v2-sregTM predicts that a neutral Mg-on-In antisite in Mg9In4 in I4/m (39-atom cell) has a N(E) within ~0.4 eV of EF of 0.395 states/eV per atom.
GGA-PBEsol gives Pt₂CuAl in Pmmm, #47 a N(E) within ~0.4 eV of EF of 0.248 states/eV per atom, a Hill shear modulus of 82.14 GPa, an E_VRH of 219.2 GPa, a νH of 0.334, a polycrystalline longitudinal sound velocity of 4.744 km/s and a transverse elastic wave velocity in the polycrystal of 2.367 km/s.
HSE06 hybrid DFT gives the point defect Ga_Au (4-fold site) in Ba₂PdAu₃Zn₄ in P-4m2, #115 (site fraction 1/12) a N(E) within ~0.4 eV of EF of 0.407 states/eV per atom.
BEEF-vdW predicts that A15 Nb₃Bi has a N(E) within ~0.4 eV of EF of 0.689 states/eV per atom.
r2SCAN meta-GGA predicts that the neutral point defect Va_Zn in V₄ZnC₂S in P-6m2, #187 (32-atom supercell) has a N(E) within ~0.4 eV of EF of 0.641 states/eV per atom.
HSE06 hybrid DFT gives the neutral point defect Ni_Al (next to 6 Ni) in Zr₂PdNi₃Al₂ in P3m1, #156 (32-atom supercell) a N(E) within ~0.4 eV of EF of 0.469 states/eV per atom.
GGA-PBEsol gives CuGeAsS in R3m, #160 a N(E) within ~0.4 eV of EF of 0.117 states/eV per atom.
DFT-LDA gives the neutral point defect Vac_Sn (site 5 of 5) in ordered Sn₀.₃₁₂₅Ge₀.₅₆₂₅Si₀.₁₂₅ in Cm, #8 (48-atom supercell) a N(E) within ~0.4 eV of EF of 0.177 states/eV per atom.
HSE06 hybrid DFT predicts that the point defect Br_O in Sc₉In₃O₂ in P-3m1, #164 (site fraction 1/4) has a N(E) within ~0.4 eV of EF of 0.738 states/eV per atom.
rVV10 predicts that the neutral point defect Vac_Ni (6-fold site) in PdNi₅Se₈ in I-4m2, #119 (28-atom supercell) has a N(E) within ~0.4 eV of EF of 0.637 states/eV per atom.
r2SCAN meta-GGA gives a neutral Tl vacancy in KTlAu2Te2 in P-3m1 (24-atom cell) a N(E) within ~0.4 eV of EF of 0.120 states/eV per atom.
GGA-PBEsol gives the neutral point defect Vac_Ba (14-fold site) in Ba₃In₅ in P6₃/mmc, #194 (32-atom supercell) a N(E) within ~0.4 eV of EF of 0.578 states/eV per atom.